Cs<sub>3</sub>BiBr<sub>6</sub> (cesium bismuth bromide) (Fm-3m, cubic) by r²SCAN+rVV10 -> ρ<sub>calc</sub> 3.89 g cm⁻³, formation energy with respect to competing phases 109 meV per atom, E<sub>coh</sub> 2.90 eV atom⁻¹
CdAl2ThO6 (R32) by r2SCAN -> volume 10.4 Å³ per atom
TlAuS<sub>2</sub> (thallium gold sulfide) (C2/c, monoclinic) by r2SCAN -> ΔE<sub>f</sub> -0.20 eV atom⁻¹
IrPt<sub>2</sub>B<sub>2</sub>H (P6<sub>3</sub>/mmc, hexagonal), non-spin-polarized by r2SCAN -> ρ<sub>calc</sub> 15.74 g cm⁻³, E<sub>coh</sub> 5.37 eV atom⁻¹, density of states at the Fermi level 0.13 per eV per atom
CuInO(AsO4) (C2/c) by r2SCAN -> maximum local moment m<sub>max</sub> 0.66 Bohr magnetons, volume magnetization μ<sub>0M</sub> 0.00 T, energy advantage of parallel spin alignment over the best alternative arrangement -12.4 meV per magnetic atom
intermetallic CaPdSn<sub>2</sub> (Cmcm, orthorhombic) by r2SCAN -> bulk modulus B 65 GPa
SrB<sub>2</sub>OF<sub>6</sub> (C2/c, monoclinic) by PBE -> ΔE<sub>f</sub> -3.14 eV atom⁻¹
intermetallic MgMn<sub>6</sub>Ga<sub>4</sub>Sn<sub>2</sub> (P6/mmm, hexagonal) by r2SCAN -> maximum local moment m<sub>max</sub> 3.47 Bohr magnetons, volume magnetization μ<sub>0M</sub> 0.00 T, magnitude of the spin polarisation of the Fermi-level density of states 0.0 %, energy advantage of parallel spin alignment over the best alternative arrangement -85 meV per magnetic atom
YMoI<sub>4</sub>Br<sub>2</sub> (C2, monoclinic) by r²SCAN+rVV10 -> formation energy with respect to competing phases 80 meV per atom
NiMn<sub>2</sub>O<sub>4</sub> (nickel manganese oxide) (Cmc2<sub>1</sub>, orthorhombic) by r²SCAN+U -> ΔE<sub>f</sub> -1.73 eV atom⁻¹
intermetallic Ta<sub>2</sub>FePtSn<sub>2</sub> (R3m, rhombohedral), non-spin-polarized by r2SCAN -> ρ<sub>calc</sub> 12.52 g cm⁻³, E<sub>coh</sub> 5.78 eV atom⁻¹
Rb5AuSn4 (I-4) by HSE06 -> theoretical smallest direct gap 1.11 eV
Ta<sub>2</sub>BBr<sub>2</sub> (P-3m1, trigonal) by r²SCAN+rVV10 -> magnetic moment 0.00 μ_B/atom
NaLuO<sub>2</sub> (sodium lutetium oxide) (R-3m, rhombohedral) by HSE06 -> theoretical bandgap energy 5.49 eV
Sb (I4/mcm) by PBE -> magnetic moment 0.00 μ_B/atom
MnOF<sub>2</sub> (I4/mcm, tetragonal) by r²SCAN+U -> ρ<sub>calc</sub> 3.51 g cm⁻³, density of states at the Fermi level 0.335 per eV per atom